DFT results

formula & symmetry & theory & electronic DOS in a window of about ±0.2 eV centered on the Fermi energy [states/eV per atom] \\
\hline
orthorhombic Ti₅Ge & Cmmm & HSE06 & 0.553 \\